Computed values

[PBEsol] SrCaNbTiO6 (Pmmm) (remark: doubtful: the cell and its end members may not have kept one structure): E_mix (ref. Sr2NbTiO6 and Ca2NbTiO6, both P4/mmm) = 1.042 meV atom⁻¹